perovskite BaTiO₃:Sc,Nb (1 Sc_Ti + 1 Nb_Ti per 8 f.u.), most favorable arrangement found, cell and ions relaxed, space group Cm (No. 8), referred to pseudo-cubic axes a ≤ b ≤ c; DFT-PBEsol (remark: the same calculation in PBEsol on the r2SCAN+rVV10 structure missed its lab check); a-axis high-frequency permittivity ε_∞: 5.83; b-axis optical permittivity: 5.83; optical permittivity ε_∞ along c: 5.59
amorphous indium gallium oxide with an atomic In:Ga ratio of 1:2, O atom (bonded to 1 In and 2 Ga; 2.83 Å from the defect) at interstitial H (charge -1; as H on metal; nearest metals Ga at 1.7 Å, In at 2.1 Å, Ga at 2.5 Å, Ga at 3.1 Å and Ga at 3.4 Å); LAK on r2SCAN geometries (remark: such values missed their lab check; a learned potential made the glass; usually not the lowest form at this charge); ¹⁷O quadrupolar coupling constant C_Q: 3.83 MHz
(110) face of bare niobium, ordered monolayer of the phosphonic acid C6H7O3P (R-PO(OH)2 → RPO3H* + ½ H2, R = phenyl), 5.21 × 10¹⁴ molecules/cm², 2 per cell; BEEF-vdW on rev-vdW-DF2 geometries (remark: not checked against measurements); bare-substrate work function: 4.68 eV
a 3-atom Nb cluster on bare rutile TiO2(110), unreacted with the surface; rev-vdW-DF2 (remark: the same calculation in r2SCAN+rVV10 missed its lab check; rests on an intact structure that is metastable against reacting with the surface; depends on the slab's thickness); ΔE(upright or heaped − flat-lying): 0.96 eV
reaction Cu(hfac)* → Cu(CF3C(O)CC(CF3)O)* + H* on Al/Cu-terminated η2-CuAl(001) (axes b < c < a), hfac: hexafluoroacetylacetonate; RPBE//rev-vdW-DF2 (remark: this method puts whole depositions too far uphill); ΔE_rxn (species adsorbed separately): 0.85 eV
alpha-Al₂O₃, hafnium–fluorine defect pair (Hf_{Al}–F_{O}), lowest-energy structure taken separately for each charge; DFT-HSE06 (remark: the supercell may bias an open shell's anisotropy; not checked against measurements); strain derivative of the defect formation energy, dE_f/dε, for biaxial tension in the (001) plane, q = -1, E_F at the VBM: -521 meV/%; strain sensitivity of the defect formation energy under [100] uniaxial tensile stress, signed minimum over orientations (q = -1, Fermi level at VBM): -215 meV/%; max. dE_f/dε over orientations (uniaxial stress ∥ [100], tensile ε > 0, q = -1, E_F = E_VBM): -120 meV/%
single Cs atom on freestanding 1H-MoTe₂ monolayer with an Te divacancy formed by removing the top and bottom Te atoms of one column, TS for passing through the sheet; r2SCAN+rVV10; distance from the sheet's mid-plane: 3.08 Å; Bader charge of Cs: 0.81 e; Hirshfeld magnetic moment of Cs: 0.01 Bohr magnetons; N↑ − N↓: 1 Bohr magnetons; d_min(Cs–Te): 3.77 Å; d_min(Cs–Mo): 4.11 Å
solid Hg(S2CNMe2)2, 2 formula units per primitive cell of the C2/c molecular crystal; rev-vdW-DF2 (remark: this method missed its lab check on differences between like compounds; probably too high, as the crystal has no thermal expansion or disorder; a very soft mode may overstate the entropy and pressure); subl. entropy (298 K, 1 bar): 262 J/(mol K)
tetragonal GeO₂, mercury substitutional on germanium (Hg_{Ge}), spin magnetic moments of 2 and 1 μB in charge states 0 and -1, respectively; DD-r2SCAN (remark: from an extrapolated curve; such barriers missed their lab check, and real ones can be far lower); classical barrier for electron capture at charge state 0 (configuration-coordinate diagram): 0.95 eV
amorphous InGaZnO4 (cooled at 3 K/ps), O atom (of a hydroxyl; neighbours Zn at 2.01 Å (which has 4 O), Zn at 2.03 Å (4 O), In at 2.19 Å (6 O); H at 1.004 Å; 1.0 Å from the defect) at interstitial H (charge +1; as a hydroxyl; nearest metals Zn at 2.4 Å, Zn at 2.4 Å, In at 2.6 Å, Zn at 2.7 Å and In at 2.9 Å); r2SCAN with half a core hole (remark: such values missed their lab check; a learned potential made the glass); O K-edge absorption onset shift relative to the same atom without the defect: 1.57 eV; E_centroid(with defect) − E_centroid(without defect) for the same atom's O K-edge absorption: 1.25 eV
HfZrO₄ [#7], tungsten–strontium defect pair (W_{Hf}–Sr_{Hf}), 0 charge state, polar o-phase, Hf and Zr ordered on alternate (001) planes; DFT-r2SCAN; net Bader charge of one oxygen atom located 3.2 Å from the center of the defect, for the higher-valued of 2 kinds of site there: -1.25 e; net atomic charge from Bader analysis for one O atom 3.7 Å from the center of the defect: -1.24 e; net atomic charge from Bader analysis for one O atom 3.8 Å from the center of the defect: -1.34 e; net atomic charge from Bader analysis for one O atom 3.9 Å from the center of the defect: -1.31 e; net atomic charge from Bader analysis for one O atom 4.0 Å from the center of the defect: -1.32 e; net atomic charge from Bader analysis for one O atom 4.2 Å from the center of the defect: -1.32 e
amorphous In-Ga oxide (In:Ga = 2:1), Ga atom (bonded to 4 O; 2.97 Å from the defect) at an O vacancy holding one H (charge -1; as H on metal; the missing O was bonded to 2 In and 1 Ga; nearest metals Ga at 1.6 Å, In at 1.9 Å, In at 2.4 Å, In at 3.1 Å and Ga at 3.1 Å); DFT-r2SCAN (remark: not checked against measurements; a learned potential made the glass; metals trap two of the electrons, and in HSE06 such forms are almost never as stable as charge +1; without the cell's charged background, about 0.2 eV higher per unit of positive charge; with the core hole its sign may differ); initial-state gallium 1s core-electron binding energy minus its mean value in the film without defects: -0.26 eV; initial-state Ga 1s core-level binding energy shift relative to the same atom in the defect-free structure: -0.23 eV
carbon substituted for silicon near the interface of SiO₂ with the (1-100) face of 4H-SiC, site bonded to 3 C + 1 O, 4H-SiC region, 1.3 Å from interface 2; HISS (remark: one site in one model; shallow levels aren't counted); stable charge state at the VBM of 4H-SiC: 1 e; q(E_F = E_C), 4H-SiC: 0.00 e
gaseous Al(CH3CH(CH3)O)(CH3CH2O)(CH3); ωB97X-D3(BJ); total dipole moment: 1.33 D
thermal ALD of Ru on Ru(10-15) from Ru(dmbd)(CO)3, then N2H4, doses: 10 Pa for 2 s then 100 Pa for 10 s, with 5 s purges, dmbd: 2,3-dimethylbutadiene; a mean-field microkinetic model on optB88-vdW//rev-vdW-DF2 (worse than guessing on published processes) (remark: this model missed its lab check; every site acts as a step edge in the model; the precursor already loosens a ligand as it lands; the model has no sink for the precursor's carbon, so any that stays limits growth; self-limited growth, with solid C favoured); net GPC (Ru, 400 °C): 0.91 atoms/nm²
CO-precovered (7.4 nm⁻²), Al-terminated RuAl(100) with adsorbed Ru(CO)₄, cell cross-section 1.07 nm^2; rev-vdW-DF2 (remark: a rough estimate, and no saddle); energy required to push the molecule through the adsorbed layer, relative to the gas: 0.23 eV
a-ZrO₂ on a-Al₂O₃, O vacancy (charge -1; spin moment 1 μB; 1.9 Å into the amorphous ZrO2 from the interface; nearest its centre are Zr at 2.1 Å, Zr at 2.2 Å and O at 2.3 Å) in a stack; PBEsol on HSE06 geometries (remark: atoms' shifts narrowly missed their lab check; one small model of the interface); defect-induced initial-state Zr 3d CLS of a single atom at 2.1 Å from the centre of the defect: -0.08 eV; defect-induced initial-state Zr 3d CLS of a single atom at 2.2 Å from the centre of the defect: -0.33 eV; defect-induced initial-state O 1s CLS of a single atom at 2.3 Å from the centre of the defect: -0.01 eV; initial-state ΔBE(O 1s) due to the defect (single atom, lower ΔBE of 2 site types 2.4 Å from defect center): -0.21 eV; defect-induced O 1s BE shift without final-state effects (one atom 2.4 Å from the defect center, higher signed value of the 2 site types there): 0.11 eV; defect-induced initial-state Zr 3d CLS of a single atom at 2.5 Å from the centre of the defect: -0.84 eV
rearranged a-Si₃N₄ + F + NH system, one impact of a neutral 25 eV H atom, incident along the surface normal, on a trajectory passing 1.77 Å from the H atom 0.7 Å above the top and 1.30 Å from the N atom at the top, substrate at 0 K, depth measured down from the topmost host atom, negative above it; r2SCAN molecular dynamics (remark: one trajectory, not a mean; a learned potential made the glass); nearest-neighbor distance d_NN of the projectile at 5.7 fs: 0.82 Å; nearest-neighbor distance d_NN of the projectile at 6.2 fs: 0.86 Å; nearest-neighbor distance d_NN of the projectile at 18 fs: 1.90 Å; nearest-neighbor distance d_NN of the projectile at 31 fs: 1.75 Å; nearest-neighbor distance d_NN of the projectile at 44.4 fs: 1.70 Å; nearest-neighbor distance d_NN of the projectile at 58.4 fs: 2.08 Å
amorphous SiO₂ with 4.1 OH groups/nm², N atom (bonded to O and Si of the surface; accepting an H bond from O) of adsorbed atomic N, θ = 0.69 nm⁻²; r2SCAN ΔSCF on r2SCAN+rVV10 geometries (remark: not checked against measurements; one small patch, and a learned potential made the glass; the surface is metastable, as it has a lower form; a bond of the surface opens; less sure, as electrons probably drifted into a level that the hole pulls down; about the mean of a spin-split line); N 1s core-level shift with respect to N bound to 3 H atoms in gaseous NH₃: 0.15 eV; final-state component ΔE_final of the N 1s shift from N bonded to 3 H in NH₃ gas: -2.63 eV
Ta₂N [#162], scandium substitutional on tantalum (Sc_{Ta}); PBEsol on r2SCAN geometries (remark: not checked against measurements); solution energy of Sc relative to bulk Sc and bulk Ta: -0.81 eV
the gas-phase protolysis NbH3Cp2 + HCl → NbH2Cp2Cl + H2; ωB97M-V//ωB97X-D3(BJ); Eckart tunnelling factor κ at 100 °C for the highest TS: 1.2; Eckart tunnelling factor κ at 200 °C for the highest TS: 1.1; Eckart tunnelling factor κ at 300 °C for the highest TS: 1.1; Eckart tunnelling factor κ at 400 °C for the highest TS: 1
reaction Ir(Cp)* → Ir(cyclo[CCHCHCHCH])* + H* on Ir(111); harmonic transition-state theory on r2SCAN+rVV10//rev-vdW-DF2 (remark: the same calculation in rev-vdW-DF2 missed its lab check on barriers; an adsorbate's ring lies on the surface, and has nearly left its metal); log10 k_b (s⁻¹ per site, unit coverages) at 300 °C: 5.5
reaction H2* → 2 H* on Al-terminated Al3Ta(110) precovered with 21.5 H per nm², cell cross-section 1.4 nm^2; harmonic transition-state theory on rev-vdW-DF2 (remark: this method missed its lab check on clean surfaces' barriers; the barrier may be too high, as the path starts above the reactants' lowest state; the layer rearranges into a higher form than its reference, and a lower one may exist; the layer is metastable); log10 of the forward rate coefficient in s⁻¹ at 200 °C: -3.3; log10 of the forward rate coefficient in s⁻¹ at 300 °C: -0.9; log10 of the forward rate coefficient in s⁻¹ at 400 °C: 0.7; log10 of the reactive sticking probability at 300 °C, assuming no blocking by the layer: -13.0
nickel at the Σ3 (111) coherent twin boundary with a [1-10] tilt axis in fcc copper, taking the place of copper atoms, 1.51 solute atoms per square nanometre; PBEsol + Landauer transport (remark: the same calculation in r2SCAN missed its lab check on pure metals' clean boundaries; the solute hardly binds there; the solute's site lies off the boundary plane; may not be converged); excess specific resistance relative to the clean boundary: 0.0386 fΩ m²; specific resistance: 0.0653 fΩ m²; R̄: 6.78 %; specific Landauer conductance (per unit area): 1.039 ×10¹⁵ S/m²